Computed values

We ran PBEsol on tetragonal hafnium cobalt silicide (HfCo₂Si₂) (space group I4/mmm, No. 139) (r2SCAN structure) and found that its areal ballistic conductance for transport normal to the (001) plane is 0.778 ×10¹⁵ S/m², its areal ballistic conductance for transport normal to the (100) plane is 0.521 ×10¹⁵ S/m², its areal ballistic conductance for transport normal to the (110) plane is 0.502 ×10¹⁵ S/m², its areal ballistic conductance for transport normal to the (101) plane is 0.559 ×10¹⁵ S/m² and its areal ballistic conductance for transport normal to the (111) plane is 0.530 ×10¹⁵ S/m².

When CrB-type SrGe (r2SCAN structure, axes c < a < b) is calculated with LAK, the areal ballistic conductance for transport normal to the (111) plane is 0.182 ×10¹⁵ S/m².

When Ti₂TlC MAX phase (r2SCAN structure) is calculated with LAK, the areal ballistic conductance for transport normal to the (0001) plane is 0.157 ×10¹⁵ S/m², the areal ballistic conductance for transport normal to the (101̄0) plane is 0.444 ×10¹⁵ S/m², the areal ballistic conductance for transport normal to the (112̄0) plane is 0.425 ×10¹⁵ S/m² and the areal ballistic conductance for transport normal to the (101̄1) plane is 0.438 ×10¹⁵ S/m².

We ran PBEsol on hexagonal Zr₅GeSb₃ (space group P6₃/mcm, No. 193) (r2SCAN structure) and found that its areal ballistic conductance for transport normal to the (0001) plane is 0.346 ×10¹⁵ S/m², its areal ballistic conductance for transport normal to the (101̄0) plane is 0.248 ×10¹⁵ S/m², its areal ballistic conductance for transport normal to the (112̄0) plane is 0.250 ×10¹⁵ S/m² and its areal ballistic conductance for transport normal to the (101̄1) plane is 0.313 ×10¹⁵ S/m².

We ran LAK on hexagonal lutetium rhodium boride (LuRh₃B₂) (space group P6/mmm, No. 191) (r2SCAN structure) and found that its areal ballistic conductance for transport normal to the (0001) plane is 0.979 ×10¹⁵ S/m², its areal ballistic conductance for transport normal to the (101̄0) plane is 0.320 ×10¹⁵ S/m², its areal ballistic conductance for transport normal to the (112̄0) plane is 0.325 ×10¹⁵ S/m² and its areal ballistic conductance for transport normal to the (101̄1) plane is 0.835 ×10¹⁵ S/m².

We ran r2SCAN + SOC on hexagonal ruthenium boride (Ru₂B₃) (space group P6₃/mmc, No. 194) (r2SCAN structure) and found that its areal ballistic conductance for transport normal to the (0001) plane is 0.338 ×10¹⁵ S/m², its areal ballistic conductance for transport normal to the (101̄0) plane is 0.506 ×10¹⁵ S/m², its areal ballistic conductance for transport normal to the (112̄0) plane is 0.537 ×10¹⁵ S/m² and its areal ballistic conductance for transport normal to the (101̄1) plane is 0.517 ×10¹⁵ S/m².

When LaNi2B2C (space group I4/mmm) (r2SCAN structure) is calculated with LAK, the areal ballistic conductance for transport normal to the (001) plane is 0.431 ×10¹⁵ S/m², the areal ballistic conductance for transport normal to the (100) plane is 0.668 ×10¹⁵ S/m², the areal ballistic conductance for transport normal to the (110) plane is 0.656 ×10¹⁵ S/m², the areal ballistic conductance for transport normal to the (101) plane is 0.647 ×10¹⁵ S/m² and the areal ballistic conductance for transport normal to the (111) plane is 0.648 ×10¹⁵ S/m².

We ran r2SCAN on orthorhombic Zr₂Al₃ intermetallic (space group Fdd2, No. 43) (r2SCAN structure, axes c < a < b) and found that its areal ballistic conductance for transport normal to the (111) plane is 0.429 ×10¹⁵ S/m².

We ran PBEsol on Mg3Au (space group P63cm) (r2SCAN structure) and found that its areal ballistic conductance for transport normal to the (0001) plane is 0.411 ×10¹⁵ S/m², its areal ballistic conductance for transport normal to the (101̄0) plane is 0.487 ×10¹⁵ S/m², its areal ballistic conductance for transport normal to the (112̄0) plane is 0.501 ×10¹⁵ S/m² and its areal ballistic conductance for transport normal to the (101̄1) plane is 0.475 ×10¹⁵ S/m².

We ran HSE06 on orthorhombic calcium germanide (CaGe) (space group Cmcm, No. 63) (r2SCAN structure, axes c < a < b) and found that its areal ballistic conductance for transport normal to the (111) plane is 0.271 ×10¹⁵ S/m².

We ran LAK on fluorite-type PtIn₂ (r2SCAN structure) and found that its areal ballistic conductance for transport normal to the (001) plane is 0.794 ×10¹⁵ S/m², its areal ballistic conductance for transport normal to the (110) plane is 0.761 ×10¹⁵ S/m² and its areal ballistic conductance for transport normal to the (111) plane is 0.796 ×10¹⁵ S/m².

We ran LAK on tetragonal YCu₂Sn₂ intermetallic (space group P4/nmm, No. 129) (r2SCAN structure) and found that its areal ballistic conductance for transport normal to the (001) plane is 0.383 ×10¹⁵ S/m², its areal ballistic conductance for transport normal to the (100) plane is 0.492 ×10¹⁵ S/m², its areal ballistic conductance for transport normal to the (110) plane is 0.471 ×10¹⁵ S/m², its areal ballistic conductance for transport normal to the (101) plane is 0.491 ×10¹⁵ S/m² and its areal ballistic conductance for transport normal to the (111) plane is 0.470 ×10¹⁵ S/m².